Zn2SeS (P3m1) was studied in DFT (r2SCAN), where its axial thermal expansivity (1/a)(da/dT) at 300 K equals 8.1 ppm/°C, its b-axis CTE at 300 K equals 8.1 ppm/°C and its axial thermal expansivity αc at 300 K equals 6.8 ppm/°C.
CoNb3S6 (P6322) was studied in DFT (r2SCAN), where its axial thermal expansivity (1/a)(da/dT) at 300 K equals 7.1 ppm/°C, its b-axis CTE at 300 K equals 7.1 ppm/°C and its axial thermal expansivity αc at 300 K equals 13.7 ppm/°C.
ilmenite-type NiMnO3 was studied in r2SCAN+U, where its axial thermal expansivity (1/a)(da/dT) at 300 K equals 6.1 ppm/°C, its b-axis CTE at 300 K equals 6.1 ppm/°C and its axial thermal expansivity αc at 300 K equals 8.9 ppm/°C.
Within DFT (r2SCAN), Ba2H3Br (P-3m1) is found to have an axial thermal expansivity (1/a)(da/dT) at 300 K of 19.7 ppm/°C, a b-axis CTE at 300 K of 19.7 ppm/°C and an axial thermal expansivity αc at 300 K of 32.0 ppm/°C.
Within DFT (r2SCAN), bromellite (BeO) is found to have an axial thermal expansivity (1/a)(da/dT) at 300 K of 5.0 ppm/°C, a b-axis CTE at 300 K of 5.0 ppm/°C and an axial thermal expansivity αc at 300 K of 4.3 ppm/°C. In the lab, BeO (P63mc) shows a linear thermal expansion coefficient of 9.2 10⁻⁶/K (in the basal plane, 301 to 1145 K) and a linear thermal expansion coefficient of 6.7 10⁻⁶/K (along c, 301 to 747 K).
Within DFT (r2SCAN), tetragonal double perovskite Sr2GaSbO6 is found to have an axial thermal expansivity (1/a)(da/dT) at 300 K of 14.9 ppm/°C, a b-axis CTE at 300 K of 14.9 ppm/°C and an axial thermal expansivity αc at 300 K of -0.8 ppm/°C.
CoNi4 (R-3m) was studied in DFT (r2SCAN), where its axial thermal expansivity (1/a)(da/dT) at 300 K equals 11.8 ppm/°C, its b-axis CTE at 300 K equals 11.8 ppm/°C and its axial thermal expansivity αc at 300 K equals 10.5 ppm/°C.
Sr7Zr(BO3)6 (R-3) was studied in DFT (r2SCAN), where its axial thermal expansivity (1/a)(da/dT) at 300 K equals 14.2 ppm/°C, its b-axis CTE at 300 K equals 14.2 ppm/°C and its axial thermal expansivity αc at 300 K equals -6.3 ppm/°C.
Within DFT (r2SCAN), CuBS2 (I-42d) is found to have an axial thermal expansivity (1/a)(da/dT) at 300 K of 12.7 ppm/°C, a b-axis CTE at 300 K of 12.7 ppm/°C and an axial thermal expansivity αc at 300 K of 0.3 ppm/°C.
Ta2N (P-31m) was studied in DFT (r2SCAN), where its axial thermal expansivity (1/a)(da/dT) at 300 K equals 5.2 ppm/°C, its b-axis CTE at 300 K equals 5.2 ppm/°C and its axial thermal expansivity αc at 300 K equals 4.8 ppm/°C. Experimentally, Ta2N (hexagonal, P63/mmc) has a linear thermal expansion coefficient of 5.2 10⁻⁶/K. Experimentally, Ta2N (phase not stated) has a linear thermal expansion coefficient of 5.2 10⁻⁶/K (300 to 1273 K).
1T-TiS2 (P-3m1) was studied in r2SCAN+rVV10, where its axial thermal expansivity (1/a)(da/dT) at 300 K equals 17.1 ppm/°C, its b-axis CTE at 300 K equals 17.1 ppm/°C and its axial thermal expansivity αc at 300 K equals 28.0 ppm/°C. In the lab, it shows a linear thermal expansion coefficient of 9.6 10⁻⁶/K (C6 (CdI2 type), along a, 298 K, near-stoichiometric, slightly Ti-rich) and a linear thermal expansion coefficient of 19.4 10⁻⁶/K (C6, along c, 298 K, Ti1+xS2, x near 0).
CaRhIn (Pnma) was studied in DFT (r2SCAN), where its axial thermal expansivity (1/a)(da/dT) at 300 K equals 15.4 ppm/°C, its b-axis CTE at 300 K equals 13.6 ppm/°C and its axial thermal expansivity αc at 300 K equals 8.8 ppm/°C.
Hf2Ge (I4/mcm) was studied in DFT (r2SCAN), where its axial thermal expansivity (1/a)(da/dT) at 300 K equals 5.9 ppm/°C, its b-axis CTE at 300 K equals 5.9 ppm/°C and its axial thermal expansivity αc at 300 K equals 11.1 ppm/°C.
Within DFT (r2SCAN), stannite Cu2CdSnSe4 (I-42m) is found to have an axial thermal expansivity (1/a)(da/dT) at 300 K of 10.1 ppm/°C, a b-axis CTE at 300 K of 10.1 ppm/°C and an axial thermal expansivity αc at 300 K of 7.6 ppm/°C.
Within DFT (r2SCAN), YBO3 (Cmcm) is found to have an axial thermal expansivity (1/a)(da/dT) at 300 K of 8.8 ppm/°C, a b-axis CTE at 300 K of 7.9 ppm/°C and an axial thermal expansivity αc at 300 K of 3.4 ppm/°C.
NbAs (I41md) was studied in DFT (r2SCAN), where its axial thermal expansivity (1/a)(da/dT) at 300 K equals 6.3 ppm/°C, its b-axis CTE at 300 K equals 6.3 ppm/°C and its axial thermal expansivity αc at 300 K equals 7.0 ppm/°C.